- tetragonal BiSeO [I4/mmm]: PET-OMAD-S (machine-learned potential) volume 20 Å³ per atom
- 3R-WS₂ [R3m]: HSE06+D3(BJ) theoretical band gap 1.6 eV; vs measured: optical gap = 2.07 eV (3R)
- tetragonal TiNbGa₆ [P4/mmm]: DFT (LDA) density of states within about 0.2 eV of the Fermi level 0.223 states/eV per atom
- orthorhombic Zn₃Al₅ [Cmmm]: DFT-HSE06 (remark: without LO-TO splitting) highest zone-center phonon 305 cm⁻¹